First-principles data

V$_{2}$Fe$_{4}$Ni$_{3}$Pt$_{3}$ (I4/mmm) by DFT (PBEsol) → density of states within about 0.4 eV of the Fermi energy 0.861 states/eV per atom, spin polarisation of the electronic states near the Fermi level -8.70 %, largest local magnetic moment (spin contribution) 2.632 Bohr magnetons, formation energy referenced to the P4/mmm phases of VFe$_{2}$Pt$_{3}$ and VFe$_{2}$Ni$_{3}$ -16.26 meV atom⁻¹
c-Zr3N4 (I-43d), neutral N vacancy, 28-atom cell, Zr-rich by DFT (PBEsol) → ΔE$_{f}$ -0.17 eV
HfZrTi$_{2}$S$_{8}$, Sc dopant on a Ti site in a sheet, 1-in-6 replacement by r2SCAN meta-GGA (remark: doubtful) → work function 6.81 eV
Au$_{5}$Cu (Cmmm), (010) facet, 12.2 Å slab by PET-OMat-S (machine-learned potential) → surface energy 0.76 J/m2
YCoGa (P-62m), (10-10) facet, 17.9 Å slab by HSE12s → density of states within about 0.2 eV of the Fermi energy 0.533 states/eV per atom
CrPdAs (Pnma), (001) surface, 11.3 Å film by r2SCAN meta-GGA → density of states within about 0.2 eV of the Fermi energy 0.437 states/eV per atom, spin polarisation of the electronic states near the Fermi level 28.00 %, largest local magnetic moment (spin contribution) 3.591 Bohr magnetons
PdNiGe (P4/nmm), Sb dopant on a Pd site, 1-in-8 replacement by r2SCAN meta-GGA → substitutional energy 3.28 eV
Zr$_{5}$TeS$_{3}$ (Cm) by PET-OMat-S (machine-learned potential) → G$_{VRH}$ 43.10 GPa, polycrystalline Young's modulus (Hill) 109.7 GPa, highest zone-center phonon frequency of the computed cell 310.7 1/cm, formation energy referenced to the I4/m phases of Zr$_{5}$Te$_{4}$ and Zr$_{5}$S$_{4}$ 9.879 meV atom⁻¹, ν$_{VRH}$ 0.272, polycrystalline longitudinal elastic wave velocity v$_{l}$ 4.861 km/s
Ti$_{4}$N (Cmmm), neutral Ti vacancy defect (15-fold site), supercell of 30 atoms, under titanium-rich conditions by DFT-LDA (remark: doubtful: it includes the strain energy of another functional's geometry) → ΔE$_{f}$ 4.24 eV
NiPd$_{5}$Si$_{3}$ (Amm2) by MACE-MPA-0 (machine-learned potential) → formation energy from the elements -0.62 eV per atom
Mg$_{2}$Rh$_{3}$Si (Cmmm), (010) facet, 6.3 Å slab by r2SCAN+SOC → surface energy 1.88 J/m2
Li$_{2}$IrSi$_{3}$ (P6$_{3}$/mmc) by AM05 → density of states within about 0.4 eV of the Fermi energy 0.280 states/eV per atom